LiSb2 (P4/mmm) by DFT-r2SCAN → width of the clear window above the lowest plasmon 0.16 eV, width of the hyperbolic range of photon energy 0.00 eV, chroma C* 0.00, lightness L* 96, redness a* 0.00, yellowness b* 0.00
LiSiSb (F-43m) by DFT-r2SCAN → width of the clear window above the lowest plasmon 0.00 eV, width of the hyperbolic range of photon energy 0.00 eV, chroma C* 1, lightness L* 95, redness a* 0.00, yellowness b* 1
Sr3NaF6 (R-3m) by DFT-r2SCAN → width of the clear window above the lowest plasmon 8.68 eV, width of the hyperbolic range of photon energy 1.36 eV, chroma C* 24, lightness L* 26, redness a* 14, yellowness b* -20
O1-lithium titanium disulfide by r2SCAN+rVV10 → width of the clear window above the lowest plasmon 0.54 eV, width of the hyperbolic range of photon energy 0.68 eV, chroma C* 9, lightness L* 57, redness a* -8, yellowness b* -6
Y5S7 (C2/m) by DFT-r2SCAN → width of the clear window above the lowest plasmon 0.16 eV, width of the hyperbolic range of photon energy 0.54 eV, chroma C* 9, lightness L* 46, redness a* -1, yellowness b* -9
Ti2BiNCl2 (P-3m1) by DFT-r2SCAN → width of the clear window above the lowest plasmon 0.00 eV, width of the hyperbolic range of photon energy 1.88 eV, chroma C* 21, lightness L* 82, redness a* -5, yellowness b* 21
BiNa (P4/mmm) by DFT-r2SCAN → width of the clear window above the lowest plasmon 0.27 eV, width of the hyperbolic range of photon energy 2.10 eV, chroma C* 1, lightness L* 88, redness a* 0.00, yellowness b* -1
TiHCl (Pmmn) by DFT-r2SCAN → width of the clear window above the lowest plasmon 0.00 eV, width of the hyperbolic range of photon energy 0.58 eV, chroma C* 6, lightness L* 67, redness a* -5, yellowness b* -3
ScLu3S2Cl4 (P3m1) by r2SCAN+rVV10 → width of the clear window above the lowest plasmon 0.00 eV, width of the hyperbolic range of photon energy 1.58 eV, chroma C* 11, lightness L* 67, redness a* 10, yellowness b* 4
Zn2F5 (Cmmm) by r2SCAN+rVV10 → width of the clear window above the lowest plasmon 10.60 eV, width of the hyperbolic range of photon energy 1.08 eV, chroma C* 13, lightness L* 71, redness a* 3, yellowness b* 13
Ir3Te8 (R-3) by r2SCAN+rVV10 → width of the clear window above the lowest plasmon 0.04 eV, width of the hyperbolic range of photon energy 0.10 eV, chroma C* 2, lightness L* 74, redness a* 1, yellowness b* -1
CaB2C6 (P6/mmm) by DFT-r2SCAN → width of the clear window above the lowest plasmon 0.04 eV, width of the hyperbolic range of photon energy 1.02 eV, chroma C* 5, lightness L* 76, redness a* -1, yellowness b* -5
Hf4CN3 (Cmmm) by DFT-r2SCAN → width of the clear window above the lowest plasmon 0.00 eV, width of the hyperbolic range of photon energy 0.00 eV, chroma C* 34, lightness L* 92, redness a* -7, yellowness b* 34
B1 indium monoselenide by DFT-r2SCAN → width of the clear window above the lowest plasmon 0.41 eV, width of the hyperbolic range of photon energy 0.00 eV, chroma C* 33, lightness L* 48, redness a* -5, yellowness b* -32
cubic IrSrO3 by DFT-r2SCAN → width of the clear window above the lowest plasmon 0.76 eV, width of the hyperbolic range of photon energy 0.18 eV, chroma C* 20, lightness L* 46, redness a* -1, yellowness b* -20
Sn2PtCs2 (Cmmm) by r2SCAN+rVV10 → width of the clear window above the lowest plasmon 0.00 eV, width of the hyperbolic range of photon energy 1.47 eV, chroma C* 8, lightness L* 51, redness a* 0.00, yellowness b* -8